Simulation summary

According to r2SCAN, trigonal Cd$_{3}$Hg$_{3}$Se$_{5}$Te (P3m1, no. 156) (-1% biaxial strain parallel to (10$\bar{1}$0)) (remark: without LO-TO splitting) has a highest optical phonon frequency at Γ of 190 1/cm.
At the BLYP+D3(BJ) level, Ba2MgS2Br2 (I4/mmm) (remark: without LO-TO splitting) shows a highest optical phonon frequency at Γ of 392 1/cm.
At the PBEsol level, monoclinic Ca$_{2}$ZnIn$_{3}$ (Cm, no. 8) (remark: without LO-TO splitting) shows a highest optical phonon frequency at Γ of 181 1/cm.
At the HSE06 level, BaAuIn3 (I4mm) (remark: without LO-TO splitting) shows a highest optical phonon frequency at Γ of 147 1/cm.
According to vdW-DF2, cubic YScPtPd (F$\bar{4}$3m, no. 216) (remark: without LO-TO splitting) has a highest optical phonon frequency at Γ of 185 1/cm.
According to r2SCAN, InGaSb2 (R3m) (remark: without LO-TO splitting) has a highest optical phonon frequency at Γ of 214 1/cm.
According to rVV10, ZrMo2Te6 (P-31m) (remark: without LO-TO splitting) has a highest optical phonon frequency at Γ of 241 1/cm.
At the PBEsol level, tetragonal RuNiCu$_{4}$ (P4/mmm, no. 123) (remark: without LO-TO splitting) shows a highest optical phonon frequency at Γ of 276 1/cm.
At the MACE-MPA-0 (machine-learned potential) level, orthorhombic Zn$_{2}$HgTe$_{3}$ (I2$_{1}$2$_{1}$2$_{1}$, no. 24) (remark: without LO-TO splitting) shows a highest optical phonon frequency at Γ of 171 1/cm.
According to r2SCAN, trigonal Al$_{3}$PAsSb (P3m1, no. 156) (remark: without LO-TO splitting) has a highest optical phonon frequency at Γ of 445 1/cm.
According to PET-OMat-S (machine-learned potential), rhombohedral NiAgAl$_{2}$ (R3m, no. 160) (remark: without LO-TO splitting) has a highest optical phonon frequency at Γ of 345 1/cm.
At the PBEsol level, LiCuSc2Se4 (I-42m) (+3.6% shear strain between [100] and [001]) (remark: without LO-TO splitting) shows a highest optical phonon frequency at Γ of 324 1/cm.